First-principles data

Q: What does r2SCAN+rVV10 give for a (2 0 -1)-oriented monoclinic MnIn23As8Se23Br surface in Cm?
A: The surface energy per unit area is 0.60 J m-2.

Task: estimate the r2SCAN result for a (1 0 -1)-oriented monoclinic GdIn7Se19S surface in P21.
Answer: surface energy per unit area 0.06 J m-2

Task: estimate the r2SCAN result for the (001) surface of BaNi5Ga3 in P4/mmm (no spin).
Answer: surface energy per unit area 0.91 J m-2

Task: estimate the r2SCAN+rVV10 result for a (0 1 1)-oriented orthorhombic Ag2CdGeS4 surface in Pna21.
Answer: surface energy per unit area 0.53 J m-2

Task: estimate the r2SCAN result for the (101) surface of Hg3CdIn2O4(BO3)2 in Pbam.
Answer: surface energy per unit area 0.64 J m-2

Task: estimate the r2SCAN result for a (1 0 -1)-oriented monoclinic AgNi2O4 surface in P2/m.
Answer: surface energy per unit area 0.68 J m-2

Q: What does r2SCAN+rVV10 give for a (0 1 0)-oriented orthorhombic rubidium zinc chloride surface in Pnma (remark: perhaps lowered by a distortion)?
A: The surface energy per unit area is 0.20 J m-2.

Task: estimate the r2SCAN+rVV10 result for a (0 1 0)-oriented triclinic FeW4(N2)2(N3)22Br surface in P1.
Answer: surface energy per unit area 0.10 J m-2

Task: estimate the r2SCAN+rVV10 result for a (2 1 0)-oriented orthorhombic TlBiO3 surface in Pca21.
Answer: surface energy per unit area 0.77 J m-2

Task: estimate the r2SCAN result for a (3 1 0)-oriented orthorhombic Li7Zn4GaN6 surface in C222.
Answer: surface energy per unit area 1.21 J m-2

Q: What does r2SCAN+rVV10 give for the (611) surface of Sr4Bi3 in I-43d?
A: The surface energy per unit area is 0.62 J m-2.

Q: What does r2SCAN give for a (11-20)-oriented trigonal Ga23Si2As12P11 surface in P3m1?
A: The surface energy per unit area is 0.81 J m-2.

Task: estimate the r2SCAN result for the (111) surface of ThZrO4 in P2/c.
Answer: surface energy per unit area 1.21 J m-2

Task: estimate the r2SCAN result for a (10-14)-oriented rhombohedral Ca3Ge2S2 surface in R-3m (remark: may be polar).
Answer: surface energy per unit area 0.69 J m-2

Q: What does r2SCAN give for a (1 1 0)-oriented orthorhombic Rb2LiTaO4 surface in C2221?
A: The surface energy per unit area is 0.21 J m-2.

Q: What does r2SCAN give for a (3 3 1)-oriented cubic HfNi4Zn surface in F-43m (treated as non-magnetic)?
A: The surface energy per unit area is 2.37 J m-2.

Task: estimate the PBEsol result for the (100) surface of K2Mo2O7 in P-1.
Answer: surface energy per unit area 0.28 J m-2

Q: What does r2SCAN+rVV10 give for the (13-3) surface of Pd6B in C2/c?
A: The surface energy per unit area is 1.98 J m-2.

Task: estimate the r2SCAN result for the (010) surface of HfTa3Si2 in Cmmm.
Answer: surface energy per unit area 2.96 J m-2

Q: What does r2SCAN+U+rVV10 give for a (1 0 0)-oriented cubic Cu6TaO8Cl surface in Fm-3m?
A: The surface energy per unit area is 1.55 J m-2.

Task: estimate the r2SCAN result for a (1 0 2)-oriented monoclinic ScZrCu2As3 surface in P21/m.
Answer: surface energy per unit area 0.70 J m-2

Q: What does r2SCAN give for a (11-20)-oriented rhombohedral bismuth sesquioxide surface in R3 (remark: perhaps lowered by a distortion)?
A: The surface energy per unit area is 0.49 J m-2.

Task: estimate the r2SCAN+rVV10 result for the (0001) surface of Na2LaSb4O12Br in R-3 (remark: may be polar).
Answer: surface energy per unit area 0.71 J m-2

Task: estimate the r2SCAN+rVV10 result for a (10-10)-oriented hexagonal CsDyS2 surface in P63/mmc.
Answer: surface energy per unit area 0.61 J m-2

Task: estimate the r2SCAN result for the (11-20) surface of C14 MoBe2 in P63/mmc.
Answer: surface energy per unit area 3.26 J m-2

Q: What does r2SCAN give for a (1 2 0)-oriented orthorhombic AlSiCN surface in Pmn21?
A: The surface energy per unit area is 2.59 J m-2.

Task: estimate the r2SCAN result for a (0 0 1)-oriented monoclinic BaSc2O surface in Pm.
Answer: surface energy per unit area 0.30 J m-2

Q: What does r2SCAN+rVV10 give for a (0 0 1)-oriented tetragonal zirconium diantimonide surface in P4/nmm?
A: The surface energy per unit area is 0.19 J m-2.

Task: estimate the r2SCAN+rVV10 result for a (1 0 0)-oriented orthorhombic Cs2HfO3 surface in Cmcm.
Answer: surface energy per unit area 0.28 J m-2

Q: What does r2SCAN give for a (10-10)-oriented trigonal Sr3Ga3Ge2SbO14 surface in P321?
A: The surface energy per unit area is 1.04 J m-2.

Task: estimate the r2SCAN+rVV10 result for a (1 1 3)-oriented orthorhombic Lu3Pd5 surface in Cmcm.
Answer: surface energy per unit area 1.66 J m-2

Q: What does r2SCAN give for a (1 0 1)-oriented monoclinic PtTa7Nb7WO40 surface in Cm (remark: may be polar)?
A: The surface energy per unit area is 0.99 J m-2.